Computed values

With PBEsol+D3, we obtain for Rb2K2Ag2AsP (Pm) an alloy formation enthalpy from the P21/m parent compounds RbKAgP and RbKAgAs of 0.551 meV atom⁻¹.